Simulation summary

r²SCAN run on Ag2HgSiSe3S (Pmn21), (230) surface finished: surface energy = 0.23 J/m2
r²SCAN run on CsCuZrSe₃ (Cmcm, No. 63), (130) slab finished: surface energy = 0.32 J/m2
r2SCAN+U run on Ti₂VO₅ (C2/c, No. 15), (310) slab finished: surface energy = 1.30 J/m2
r²SCAN run on Sb₂O(SO₄)₂ (P4₁2₁2, No. 92), (001) slab finished: surface energy = 0.15 J/m2